DFT results

Within TM, TaGeSb (space group P4/nmm) is found to have a density of states within about 0.2 eV of the Fermi level of 0.279 states/eV per atom.
Ir<sub>2</sub>RhAl<sub>3</sub> (space group Cmmm) was studied in DFT-HSE06, where its volume equals 13.2 Å³ per atom.
Y3GaSe2 (space group Immm) was studied in PET-OMAD-S (machine-learned potential), where its formation energy equals -1.49 eV per atom.
Within DFT-r2SCAN, BeZn<sub>3</sub>SeTe<sub>3</sub> (space group Amm2) is found to have a volume of 25.5 Å³ per atom.
Rb<sub>2</sub>TaNbO<sub>6</sub> (space group Imm2) was studied in DFT-r2SCAN, where its density equals 6.644 g/cm³, its mean distance to the nearest neighbour equals 2.091 Å, its lattice constant a equals 5.799 Å, its lattice constant b equals 8.002 Å, its lattice constant c equals 5.825 Å and its mean distance from the Rb site to its 12 nearest neighbours equals 2.882 Å.
Within TPSS, TaTiNb<sub>4</sub>Si<sub>4</sub> (space group P4/m) (-0.5% (001) biaxial strain) is found to have a density of states within about 0.2 eV of the Fermi level of 0.538 states/eV per atom.
CrCu<sub>3</sub>As<sub>2</sub> (space group P-4m2) was studied in r²SCAN+rVV10, where its density of states within about 0.2 eV of the Fermi level equals 0.451 states/eV per atom, its spin polarisation near the Fermi level equals 51.11 % and its largest spin moment on one atom equals 2.669 μB.
Ba<sub>3</sub>BeN<sub>2</sub>Se (space group P4/mmm) was studied in AFQMC, where its cohesive energy equals 4.107 eV/atom.
Cd3SeSTe (space group C2221) was studied in DFT-HSE06, where its volume equals 29.7 Å³ per atom.
Within DFT-HSE06, NaSmO<sub>2</sub> (space group I4<sub>1</sub>/amd) is found to have a magnetic moment of 1.25 μB per atom.
Within DFT-r2SCAN, SrPtAl<sub>2</sub>Si (space group I4mm) is found to have a density of states within about 0.2 eV of the Fermi level of 0.343 states/eV per atom, a Drude plasma energy (mean over directions) of 4.771 eV, a Drude plasma energy (in the basal plane) of 5.073 eV, a Drude plasma energy (along c) of 4.102 eV, a resistivity times mean free path, ρλ (mean over directions) of 15.52 10⁻¹⁶ Ω m² and a resistivity times mean free path, ρλ (in the basal plane) of 13.86 10⁻¹⁶ Ω m².
InGaAl2N3As (space group Pm) was studied in DFT (LDA) (remark: doubtful: it includes the strain energy of another functional's geometry), where its energy of mixing from Ga2Al2N3As and In2Al2N3As in the Pm structure equals 47.15 meV/atom.
HfGaAs (space group P4/nmm) was studied in DFT-r2SCAN, where its volume equals 18.7 Å³ per atom.
Mo<sub>2</sub>IrSi<sub>3</sub> (space group P4/mmm) (+3% (110) biaxial strain) was studied in SCAN, where its volume equals 13.6 Å³ per atom.
CrNiAuPd (space group Pmmm) was studied in PBEsol+SOC, where its calculated band gap equals 0.00 eV.
Within DFT-PBEsol, CuAl<sub>2</sub>Se<sub>4</sub> (space group I-42m) is found to have an elastic constant C33 of 63.92 GPa, an elastic constant C44 of 26.71 GPa, a Poisson's ratio (Hill average) of 0.300, a longitudinal speed of sound in a polycrystal of 3.876 km/s, a transverse speed of sound in a polycrystal of 2.071 km/s and an elastic Debye temperature of 243.8 K.